(111)-twinned MnP-type NiSi with Si replaced by C at the twin boundary, with 2.63 solute atoms per square nanometre by PBEsol + Landauer transport (remark: the same calculation in r2SCAN missed its lab check on pure metals' clean boundaries; the functionals differ widely on the added resistance; may not be converged) -> ΔRA relative to the clean boundary 0.16 fΩ m², RA 1.63 fΩ m², mean electron reflection probability 50.3 %, ballistic Landauer conductance per unit area 0.3087 ×10¹⁵ S/m²
B at the Σ5(001) twist GB in fcc Cu, interstitial segregant, 3.13 atoms/nm² of boundary by PBEsol + Landauer transport (remark: the same calculation in r2SCAN missed its lab check on pure metals' clean boundaries; the solute changed the boundary's structure; may not be converged) -> ΔRA relative to the clean boundary 0.135 fΩ m², RA 0.295 fΩ m², mean electron reflection probability 24.7 %, ballistic Landauer conductance per unit area 0.8364 ×10¹⁵ S/m²